Within ωB97M-V//r2SCAN+rVV10 with a CCSD(T) cluster correction, the reaction O-Si(SiCl3)Cl2* + H2O → O-Si(SiCl3)Cl(OH)* + HCl (co-reactant's ligand exchange; following O-H* + Si2Cl6 → O-Si(SiCl3)Cl2* + HCl; the grafted Si is bonded to one O of the surface; SiCl3 = trichlorosilyl) on silanol-terminated SiO2(101) in the α-cristobalite structure, αOH = 4.9 OH/nm² (single silanols only) (slab model with a 1.63 nm² lateral cell) (remark: not checked against measurements) is found to have a precursor-state adsorption energy before reaction (negative = bound) of -0.59 eV, an E(separated products) − E(separated reactants) of -0.27 eV, an energy of the adsorbed products relative to the separated reactants, before desorption of -0.64 eV and an energy of desorption of the gaseous product of 0.37 eV. The etch step (*Si)2(*SiH)SiH + NF2(g) → (*Si)2(*SiH)Si• + NHF2(g) (NF2• taking H) on hydrogen-passivated Si(100)-2×1 surface with one hydrogen atom on each dimer atom (simulation box with 1.18 nm² in-plane area) was studied in HSE06-D3(BJ)//r2SCAN+rVV10 (remark: not checked against measurements), where its adsorption energy of the pre-reaction complex (negative if exothermic) equals -0.10 eV, its net energy change from isolated reactants to isolated products equals 0.14 eV, its reaction energy before product desorption (relative to isolated reactants) equals -0.06 eV and its desorption energy E_des of the volatile product equals 0.20 eV. The reaction GaCl3(g) → GaCl2* + Cl* (dissociative adsorption; GaCl2 goes to the P atom and Cl to the In atom) at the two atoms of one dimer (bare In and bare P) on mixed-dimer (2×4) reconstruction of clean InP(001) (slab model with a 2.77 nm² lateral cell) was studied in r2SCAN+rVV10 (remark: not checked against measurements), where its precursor-state adsorption energy before reaction (negative = bound) equals -2.11 eV and its overall reaction energy, from the separated reactants to the product equals -1.67 eV. Within HSE06-D3(BJ)//r2SCAN+rVV10, the reaction Si2H6(g) → SiH3* + SiH3* (dissociative adsorption) at the two atoms of one dimer (bare Ge and bare Ge) on Si(001)-(2×1) with all other surface sites capped by H (slab model with a 2.36 nm² lateral cell) (remark: not checked against measurements) is found to have a precursor-state adsorption energy before reaction (negative = bound) of -0.58 eV and an overall reaction energy, from the separated reactants to the product of -2.44 eV.